We ran r2SCAN meta-GGA on intermetallic VPt9Al2 (P4/mmm) and found that its nearest neighbours (Pt–Al) is 2.73 Å, its nearest neighbours (Pt–Pt) is 2.74 Å and its nearest neighbours (V–Pt) is 2.74 Å.